Calculated properties

Ag<sub>2</sub>MnGaSe<sub>4</sub> (space group I-4) by r2SCAN+rVV10 -> modulus of rigidity 9.7 GPa, E-modulus 27.7 GPa, Poisson coefficient 0.42, calculated density 5.54 g/cc, incompressibility K 58.4 GPa, A<sub>U</sub> 1.3
cubic zinc fluorozirconate by r²SCAN -> modulus of rigidity 33.4 GPa, E-modulus 89.2 GPa, Poisson coefficient 0.34, calculated density 3.44 g/cc, incompressibility K 90.4 GPa, A<sub>U</sub> 3.1
MnCoNi2 (space group P4/mmm) by r²SCAN -> modulus of rigidity 82.4 GPa, E-modulus 213 GPa, Poisson coefficient 0.30, calculated density 8.41 g/cc, incompressibility K 173 GPa, A<sub>U</sub> 1.5
Na2Pb3Br8 (space group C2/m) by r2SCAN+rVV10 -> modulus of rigidity 5.9 GPa, E-modulus 15.9 GPa, Poisson coefficient 0.36, calculated density 4.97 g/cc, incompressibility K 18.6 GPa, A<sub>U</sub> 0.71